Computed values

r2SCAN+rVV10 run on InMg2LiTe4 (space group Pmn2_1), nonmagnetic calculation finished: mass density = 4.26 g/cm^3, cohesive energy = 3.12 eV per atom